First-principles data

A C atom (in C5H2F5O2; bonded to H and 2 C, and to N of the surface) of reacted hexafluoroacetylacetone (enol) (split into C5H2F5O2 (on Al and N) and F (on Al)) on bare AlN(10-10) (coverage 1.08 per nm²) was studied in r²SCAN ΔSCF on r²SCAN+rVV10 geometries (remark: its lab check passed, but had no case like this; other products may be lower), where its C 1s BE (vs. E_vac of the adsorbate-free surface, one-point calibration to experiment) equals 291.62 eV. Within r²SCAN+rVV10, wz-GaN:Be,Hf with 8.33% Be and 8.33% Hf as percentages of all cation sites (single-domain, fully relaxed Ga40Be4Hf4N48 supercell, one special quasi-random structure) is found to have a frozen-ion piezoelectric constant e33 of -0.89 C/m², an internal-strain term of e33 of 1.87 C/m² and a C33 (clamped-ion) of 443 GPa. Within r2SCAN, R3m InGaZnO4 with 25% of the Ga atoms replaced by Pb (3.1×10²¹ cm⁻³) (Ga/Zn layer-separated ordering, supercell with neutral dopants, fixed undoped r2SCAN lattice, Wyckoff site symmetry 3m) (remark: not checked against measurements) is found to have an average distance from Pb to its nearest neighbors of 2.140 angstrom, a shortest Pb nearest-neighbor distance of 2.111 angstrom, a length of the longest bond between lead and its nearest neighbours of 2.203 angstrom, an off-site displacement of the lead atom of 0.10 angstrom and a mean nearest-neighbour distance at the substitution site in the pristine host of 1.932 angstrom. hexafluorobutadiene adsorbed on Si(100)-(2×1), with one F on each dimer atom (coverage 0.85 per nm², reacted: split into C4F5 (on Si) and F (on Si), 1 C-F bond opened) was studied in rev-vdW-DF2//r²SCAN+rVV10 (remark: not checked against measurements; other products may be lower), where its reactive adsorption energy from the gas (negative if exothermic) equals -2.57 eV. An ordered monolayer of the carboxylic acid C12H22O2 (R-COOH → RCOO* + ½ H2, R = undec-10-enyl) on clean NiAl(110) surface (3.46 molecules/nm², 2 per cell) was studied in r²SCAN+rVV10 on rev-vdW-DF2 geometries (remark: this kind of calculation missed its lab check; such changes were mostly too negative), where its work function change upon coating equals -1.50 eV. An O atom (neighbours Ga at 1.87 Å (which has 4 O), Ga at 2.12 Å (5 O), In at 2.16 Å (4 O), In at 2.38 Å (5 O); 2.46 Å from the defect) at interstitial H (charge -1; as H on metal; nearest metals In at 1.9 Å, In at 2.0 Å, Ga at 2.7 Å, In at 3.2 Å and In at 3.2 Å) in non-crystalline In-Ga oxide of metal composition In:Ga = 3:1 was studied in r2SCAN (remark: such values missed their lab check; a learned potential made the glass; usually not the lowest form at this charge; includes a lasting rearrangement of the glass; the sign means little, as η is near 1), where its NQCC C_Q for ¹⁷O equals 2.62 MHz and its EFG asymmetry parameter η equals 0.91. Within HSE06, Si on the Hf site adjacent to an O vacancy in HZO (No. 7) (polar orthorhombic phase, Hf and Zr in alternate (001) planes, charge -1, spin 1/2, on the O site with 2 Hf and 1 Zr at a mean 2.11 Å, about C1 symmetry, nucleus: O with 2 Zr at 2.07 to 2.12 Å and 1 Hf at 2.13 Å, 2.77 Å from the atom with the most spin) is found to have an isotropic hyperfine parameter a for ¹⁷O of -27.2 MHz, an A_dip(¹⁷O) (A∥ = A_iso + 2A_dip) of -2.94 MHz, a N↑ − N↓ in the atom's Voronoi cell of 0.031 electrons, a s-orbital spin population in the atom's PAW sphere of 0.003 electrons and a site-projected net spin of p character (PAW sphere) of 0.013 electrons. Antisite As on the Ga sublattice adjacent to Be on the Ga site in gallium arsenide (charge 0, spin 1/2, about Cs symmetry, nucleus: Be with 4 As at 2.27 to 2.29 Å, part of the defect, 6.31 Å from the atom with the most spin) was studied in HSE06, where its A_iso(⁹Be) equals 0.08 MHz, its axial hyperfine constant (A∥ − a_iso)/2 of the ⁹Be nucleus equals -0.18 MHz, its ⁹Be quadrupole coupling constant equals 0.18 MHz, its N↑ − N↓ in the atom's Voronoi cell equals 0.011 electrons and its site-projected net spin of p character (PAW sphere) equals 0.001 electrons. Within rev-vdW-DF2, the decomposition of NH3* into NH2* and H* over Si/Ti-terminated TiSi2(131) in the C54 phase (lattice constants ordered a < b < c) (remark: not checked against measurements) is found to have an energy change of the surface reaction, each species adsorbed on its own of 0.10 eV. Within B2GP-PLYP-D3(BJ)//ωB97X-D3(BJ), gaseous MnCp(CO)2(N2) (name: dicarbonyl(cyclopentadienyl)(dinitrogen)manganese) (remark: not checked against measurements; the double hybrid and the other functionals disagree; spin-contaminated) is found to have an electron affinity (adiabatic, anion in loosely held pieces) of -0.83 eV. Within r2SCAN, a Zn atom (bonded to 4 O; to 5 O without the defect; 2.56 Å from the defect) at an O vacancy (charge 0; the missing O was bonded to 1 In, 1 Ga and 2 Zn; nearest metals Ga at 1.6 Å, Zn at 1.7 Å, In at 2.1 Å, Zn at 2.6 Å and Ga at 3.3 Å) in amorphous 1:1:4 indium-gallium-zinc oxide (remark: not checked against measurements; a learned potential made the glass; with the core hole its sign may differ) is found to have a Zn 1s binding energy shift in the initial-state approximation, relative to the Zn mean in the pristine film of 0.40 eV and a Zn 1s BE shift (initial state only, same atom, defective minus pristine) of 0.24 eV. Within r²SCAN molecular dynamics, the recoil ejection of TiF from the surface of initially clean TiN(100) with 1.4 F atoms added per nm² (single 8.762 eV recoil event, entire TiF fragment knocked perpendicularly away from the surface, initially held by 5 Ti–N bonds with its Ti atom 1.83 Å lower than the highest atom, lateral cell area 0.71 nm², 0 K) is found to have a maximum atomic displacement in the slab as the TiF clears the surface of 0.18 angstrom. Within HSE06, Ga on the Si site adjacent to O at an interstitial site in 4H-silicon carbide (ground-state configuration in each charge state) (remark: not checked against measurements) is found to have a relaxation volume in charge state 0 of 14.4 Å^3, a dE_f/dε for biaxial strain in the (001) plane, tension positive, q = 0 of -312 meV/%, a minimum ∂E_form/∂ε over orientations, uniaxial tension along [100] with lateral relaxation, charge state 0 of -149 meV/% and a maximum ∂E_form/∂ε over orientations, uniaxial tension along [100] with lateral relaxation, charge state 0 of -73 meV/%. anatase TiO2 (I41/amd) with W on 3.12% of the Ti sites (9.1×10²⁰ cm⁻³) (periodic array of neutral dopants, at the undoped r2SCAN lattice, no spin-orbit coupling) was studied in r2SCAN (remark: not checked against measurements), where its Fermi level position above the CBM (pristine host, same electron density, compensating jellium) equals 0.450 eV. bare buckled-dimer Ge(100), p(2×2) cell, following iodine adsorption to 9.4 × 10¹⁴ cm⁻² (1.28 nm² supercell) was studied in r²SCAN+rVV10 (remark: a rebuilt layer, which a real surface needn't reach; this method missed its lab check on level shifts), where its valence band edge of the top half of the slab, referenced to the vacuum level equals -6.08 eV and its LUMO level of the upper half of the slab relative to vacuum equals -4.99 eV. Ar diffusion along the Σ5 (210)[001] symmetric tilt grain boundary in fcc Rh was studied in RPBE (remark: the same calculation in r2SCAN missed its lab check), where its energy barrier for migration along [001] of the pair formed by Ar on a Rh site and a Rh vacancy equals 2.03 eV, its energy barrier for migration along [1-20] of the pair formed by Ar on a Rh site and a Rh vacancy equals 2.59 eV and its barrier to argon migration by an interstitial or interstitialcy mechanism along [001] equals 1.26 eV.